1. (100)-oriented Ti2CuH2 surface (I4/mmm), 6.2 Å film: r²SCAN+rVV10 near-Fermi-level density of states (DOS, window half-width ≈ 0.2 eV) 0.542 states/eV per atom
2. (10-10)-oriented TaAu5 surface (P-62m), 17.1 Å film: vdW-DF3-opt2 near-Fermi-level density of states (DOS, window half-width ≈ 0.2 eV) 0.528 states/eV per atom
3. LaPd4Sn6 (I-42m), (001) surface, 15.0 Å film: BEEF-vdW near-Fermi-level density of states (DOS, window half-width ≈ 0.2 eV) 0.487 states/eV per atom
4. NbGeAs (P4/nmm), (100) surface, 5.3 Å film: DFT (PBEsol) near-Fermi-level density of states (DOS, window half-width ≈ 0.2 eV) 0.956 states/eV per atom
5. Au3In3Sn2, (110) film, about 10 Å thick ({110} on the underlying tetragonal axes), with Ag for the outermost In: DFT (PBEsol) near-Fermi-level density of states (DOS, window half-width ≈ 0.2 eV) 0.338 states/eV per atom
6. YPdBC (P4/nmm): DFT-LDA near-Fermi-level density of states (DOS, window half-width ≈ 0.2 eV) 0.206 states/eV per atom
7. (001)-oriented PtSbTe surface (P2_13), 6.5 Å film: r²SCAN+SOC (remark: doubtful: the cells may differ in a second way, such as a distortion that only some of them made, so their differences needn't come from the stated change) near-Fermi-level density of states (DOS, window half-width ≈ 0.2 eV) 0.818 states/eV per atom
8. TaZn8 (I4/mmm): HSE06 hybrid DFT near-Fermi-level density of states (DOS, window half-width ≈ 0.2 eV) 0.337 states/eV per atom
9. HfNbS2Te2 (P2/m): DFT (PBEsol) near-Fermi-level density of states (DOS, window half-width ≈ 0.2 eV) 0.539 states/eV per atom
10. (010)-oriented Hf2NbVN4 surface (Cm), 6.2 Å film: rMS-RPBEl near-Fermi-level density of states (DOS, window half-width ≈ 0.2 eV) 0.385 states/eV per atom
11. (110)-oriented Nb5Mo4Co surface (P4/mmm), 9.0 Å film: r2SCAN meta-GGA near-Fermi-level density of states (DOS, window half-width ≈ 0.2 eV) 0.775 states/eV per atom, near-EF spin polarization -0.58 %, highest spin magnetic moment among all atomic sites 1.699 μB
12. (10-10)-oriented Au6GeBi2 surface (P-3m1), 10.1 Å film: MVS near-Fermi-level density of states (DOS, window half-width ≈ 0.2 eV) 0.332 states/eV per atom
13. Fr2N2Br (C2/m): optPBE-vdW near-Fermi-level density of states (DOS, window half-width ≈ 0.2 eV) 0.649 states/eV per atom
14. Fe2NiTe2 (Ibam), sheet, 1 layer: DFT-LDA near-Fermi-level density of states (DOS, window half-width ≈ 0.2 eV) 1.010 states/eV per atom, near-EF spin polarization -26.10 %, highest spin magnetic moment among all atomic sites 2.564 μB
15. (110)-oriented CoPt4Ni surface (P4/mmm), 3.8 Å film: DFT (PBEsol) near-Fermi-level density of states (DOS, window half-width ≈ 0.2 eV) 1.574 states/eV per atom, near-EF spin polarization -27.01 %, highest spin magnetic moment among all atomic sites 2.088 μB
16. Ca2Pd (P-62m): DFT-LDA near-Fermi-level density of states (DOS, window half-width ≈ 0.2 eV) 0.505 states/eV per atom
17. (11-20)-oriented ZrNbCGe surface (P-3m1), 8.1 Å film: HSE06 hybrid DFT near-Fermi-level density of states (DOS, window half-width ≈ 0.2 eV) 0.389 states/eV per atom
18. PtNi8 (I4/mmm): PBEsol+SOC near-Fermi-level density of states (DOS, window half-width ≈ 0.2 eV) 1.664 states/eV per atom, highest spin magnetic moment among all atomic sites 0.650 μB, maximum magnitude of the site-projected orbital moment 0.103 μB
19. (010)-oriented Sr3Mg2Au3Sn surface (Amm2), 20.2 Å film: r2SCAN meta-GGA near-Fermi-level density of states (DOS, window half-width ≈ 0.2 eV) 0.580 states/eV per atom
20. (001)-oriented CaCu2In surface (Pmma), 7.2 Å film: MGGAC near-Fermi-level density of states (DOS, window half-width ≈ 0.2 eV) 0.685 states/eV per atom
21. Sc2Si3 (Fdd2), (100) surface, 4.5 Å film: DFT (PBEsol) near-Fermi-level density of states (DOS, window half-width ≈ 0.2 eV) 0.710 states/eV per atom
22. (11-20)-oriented HfInSe2 surface (R3m), 3.6 Å film: r2SCAN meta-GGA near-Fermi-level density of states (DOS, window half-width ≈ 0.2 eV) 0.399 states/eV per atom
23. PtPdTe3S (P3m1), sheet, 1 layer: rVV10 (remark: doubtful: the average over energy may be far from the value at the Fermi level itself, and can even change the other way) near-Fermi-level density of states (DOS, window half-width ≈ 0.2 eV) 0.597 states/eV per atom
24. (100)-oriented Sc2ZnAl2 surface (P4/mbm), 6.5 Å film: HSE06 hybrid DFT near-Fermi-level density of states (DOS, window half-width ≈ 0.2 eV) 0.610 states/eV per atom
25. (11-20)-oriented PtAu3 surface (P-6m2), 8.4 Å film: SCAN+rVV10 (remark: doubtful) near-Fermi-level density of states (DOS, window half-width ≈ 0.2 eV) 0.393 states/eV per atom
26. (110)-oriented Fe2CoPtNi2 surface (P4mm), 5.5 Å film: r2SCAN meta-GGA near-Fermi-level density of states (DOS, window half-width ≈ 0.2 eV) 0.880 states/eV per atom, highest spin magnetic moment among all atomic sites 3.210 μB
27. (001)-oriented Ta3W2Mo2 surface (P-1), 11.9 Å film: rev-vdW-DF2 near-Fermi-level density of states (DOS, window half-width ≈ 0.2 eV) 0.742 states/eV per atom
28. BaMgAuGa2 (Imm2), (100) surface, 8.9 Å film: HISS+SOC near-Fermi-level density of states (DOS, window half-width ≈ 0.2 eV) 0.599 states/eV per atom
29. (10-11)-oriented IrNi2Sb6 surface (P-31m), 11.3 Å film: r2SCAN meta-GGA near-Fermi-level density of states (DOS, window half-width ≈ 0.2 eV) 0.415 states/eV per atom
30. (11-20)-oriented TaMo3C2N2 surface (P-6m2), 4.3 Å film: DFT (PBEsol) near-Fermi-level density of states (DOS, window half-width ≈ 0.2 eV) 0.646 states/eV per atom
31. Fe2Co3Ni2 (R3m): optPBE-vdW near-Fermi-level density of states (DOS, window half-width ≈ 0.2 eV) 1.063 states/eV per atom, near-EF spin polarization -64.08 %, highest spin magnetic moment among all atomic sites 2.452 μB
32. FeNb2S6 (C2/m), sheet, 1 layer: HSE06 hybrid DFT (remark: doubtful: the cells may be in different spin or electronic states, so their differences needn't come from the stated change) near-Fermi-level density of states (DOS, window half-width ≈ 0.2 eV) 0.088 states/eV per atom, near-EF spin polarization 8.68 %